DFT-HSE06 predicts that the Sr_Ba defect (site 2 of 2) in BaGaGe (space group #194) (1 out of 12) has a ΔE_sub of 0.1 eV.